a free-standing (001) film of 6 cation layers cut from tetragonal (P42/nmc) Hf0.5Zr0.5O2, indexed on a 3.6 × 3.6 × 5.2 Å cell, Hf and Zr in alternate planes, with 1 HF taken up on each face per 26 Å² cell | r2SCAN on r2SCAN+rVV10 geometries (remark: not checked against measurements) | parent-crystal ΔE vs. bulk monoclinic (P21/c) 113.7 meV per cation
unsupported (001) nanosheet comprising 6 cationic layers of orthorhombic Pca21-HfO2, c as polar axis, F⁻ addition and O → F exchange on the (+) and (−) surfaces respectively, 2 each per 26 Å² cell, surface polarity as cut | PBEsol on r2SCAN+rVV10 geometries (remark: not checked against measurements) | parent-crystal ΔE vs. bulk monoclinic (P21/c) 60.0 meV per cation
freestanding ZrO2 membrane with (201) faces and 3 cation layers, derived from the antipolar orthorhombic Pbca polymorph, indices based on a 10.1 × 5.3 × 5.1 Å unit cell, bare surfaces | HSE06 on r2SCAN+rVV10 geometries (remark: not checked against measurements) | parent-crystal ΔE vs. bulk monoclinic (P21/c) 55.1 meV per cation